Computed values

HSE06@PBE run on CuPt-ordered GaAlAs2 (R3m), (11-20) surface, 8.1 Å film finished: computed E_g^dir = 2.007 eV